α-ThC2: calculated and measured properties

Formation energy. Measurements give -117.2 kJ/mol, or -0.4049 eV/atom (formation enthalpy, monoclinic, 298 K), -122.2 kJ/mol, or -0.4222 eV/atom (formation enthalpy, monoclinic, 298 K) and -117 kJ/mol, or -0.404 eV/atom (formation enthalpy, α, monoclinic). Calculations give -0.393 eV/atom with DFT (r2SCAN), -0.324 eV/atom with vdW-DF-cx, -0.256 eV/atom with DFT (PBE), -0.303 eV/atom with hybrid DFT (HSE06), -0.26 eV/atom with the RPA on formation and cohesion (on r2SCAN's orbitals), -0.386 eV/atom with r2SCAN, corrected for spin-orbit coupling, -0.396 eV/atom with r2SCANh, -0.399 eV/atom with r2SCAN0, -0.335 eV/atom with optB86b-vdW, -0.25 eV/atom with DFT (PBEsol), -0.243 eV/atom with DFT (LDA), -0.306 eV/atom with HSE06+D3, -0.349 eV/atom with BLYP and -0.313 eV/atom with PBE0.

Density. Experiment gives 9 g/cm³ (monoclinic, 298 K). Calculations give 9.05 g/cm³ with DFT (r2SCAN), 9.14 g/cm³ with r2SCAN+rVV10 and 9.23 g/cm³ with vdW-DF3-opt2.

Resistivity at 300 K. In the lab it is 30 μΩ cm (α). Calculations give 10.95 μΩ cm with DFT (r2SCAN).